DFT results

Formula	Symmetry	Theory	Remark	Computed onset energy in excess of the band gap E$_{g}$ [eV]	Direct absorption onset at α = 10 μm⁻¹ [eV]	Direct optical absorption coefficient α at λ = 589 nm [per μm]	Ideal PCE at 0.5 μm absorber thickness (direct transitions only) [%]
monoclinic Ba$_{3}$Bi$_{2}$S$_{7}$	#12	r²SCAN+rVV10 shifted to the HSE06 gap	-	0.13	3.18	0.00	10.7
monoclinic Li$_{2}$W(PO$_{4}$)$_{2}$	#14	r²SCAN+U shifted to the HSE06 gap	-	0.18	3.68	0.35	9.6
RbK2UF6	R3	r²SCAN+U shifted to the HSE06 gap	-	1.77	3.85	0.24	6.3
monoclinic BaPrAlSe$_{4}$	#11	r²SCAN+rVV10 shifted to the HSE06 gap	4f levels left out	1.08	3.64	0.00	4.2
orthorhombic Pb$_{3}$O$_{2}$I$_{2}$	#62	r²SCAN shifted to the HSE06 gap + SOC	-	0.23	3.10	0.00	6.9
tetragonal Bi$_{2}$O$_{3}$	#137	r²SCAN shifted to the HSE06 gap	-	0.39	3.90	0.00	6.4
tetragonal Rb$_{2}$AuHCl$_{6}$	#139	r²SCAN+rVV10 shifted to the HSE06 gap	-	0.22	3.15	0.00	6.3
tetragonal Al$_{2}$CS	#122	r²SCAN shifted to the HSE06 gap	-	1.18	4.67	0.00	0.4
ScTaS4	P2/m	r²SCAN+rVV10 shifted to the HSE06 gap	-	0.12	2.05	14	21.5
rhombohedral Li$_{4}$Sc$_{3}$PuSe$_{8}$	#166	r²SCAN shifted to the HSE06 gap	-	0.20	2.56	3.8	25.3
tetragonal CuGaGeTe$_{4}$	#82	r²SCAN shifted to the HSE06 gap + SOC	-	0.55	1.62	30	11.9
rhombohedral Bi$_{3}$InS$_{6}$	#160	r²SCAN shifted to the HSE06 gap + SOC	-	0.16	1.90	19	24.3
orthorhombic Lu$_{2}$Te$_{3}$	#70	r²SCAN shifted to the HSE06 gap + SOC	-	1.11	2.27	3.2	7.9
orthorhombic In$_{2}$SnS$_{4}$	#62	r²SCAN shifted to the HSE06 gap	-	0.64	2.31	2.2	17.4
monoclinic Cs$_{2}$Pb$_{2}$S$_{3}$	#14	r²SCAN+rVV10 shifted to the HSE06 gap	-	0.67	2.70	0.00	10.6
trigonal TbTmGeCl$_{2}$	#156	r²SCAN+rVV10 shifted to the HSE06 gap	4f levels left out	0.55	0.97	38	5.9
Mn3NpO6F2	C2/m	r²SCAN+U shifted to the HSE06 gap	-	0.23	2.53	7.8	20.1
tetragonal MnGa$_{2}$S$_{4}$	#121	r²SCAN shifted to the HSE06 gap	-	0.18	4.11	0.00	6.6
rhombohedral CsNaTlSb	#160	r²SCAN+rVV10 shifted to the HSE06 gap	-	0.30	1.42	24	24.1
Ac2NTeF	I-4m2, tetragonal	r²SCAN shifted to the HSE06 gap + SOC	-	0.14	3.23	0.00	11.3
triclinic FeW$_{3}$(PO$_{4}$)$_{6}$	#1	r²SCAN+U shifted to the HSE06 gap	-	0.13	3.70	4.4	23.9
rhombohedral MnCr$_{2}$GeS$_{6}$	#146	r²SCAN shifted to the HSE06 gap	-	0.35	1.80	19	21.9
BaPdH2Cl8	P-1	r²SCAN+rVV10 shifted to the HSE06 gap	-	0.08	3.02	0.00	10.1
monoclinic Li$_{2}$PbSiSe$_{3}$S	#8	r²SCAN shifted to the HSE06 gap	-	0.09	2.82	0.00	9.3
orthorhombic Ba$_{3}$Al$_{2}$P$_{4}$	#62	r²SCAN+rVV10 shifted to the HSE06 gap	-	0.15	2.67	0.43	17.8
rhombohedral Tl$_{2}$CaO$_{2}$	#166	r²SCAN+rVV10 shifted to the HSE06 gap	-	0.13	2.93	0.00	13.1
triclinic Mn$_{3}$Fe$_{2}$W(PO$_{4}$)$_{6}$	#1	r²SCAN+U shifted to the HSE06 gap	-	0.00	1.72	4.1	29.5
Rb2LiCrI6	C2/m	r²SCAN+U+rVV10 shifted to the HSE06 gap	-	0.26	2.41	0.00	14.7
monoclinic AgCuO$_{2}$	#14	r²SCAN shifted to the HSE06 gap	-	0.40	1.37	35	21.1
monoclinic Ag$_{2}$ZrSeS$_{2}$	#12	r²SCAN shifted to the HSE06 gap	-	0.17	2.21	4.4	23.5
monoclinic K$_{5}$BiO$_{5}$	#5	r²SCAN shifted to the HSE06 gap	-	0.42	3.38	0.00	5.2
rhombohedral Sc$_{3}$CrS$_{6}$	#148	r²SCAN shifted to the HSE06 gap	-	0.32	2.23	6.6	18.7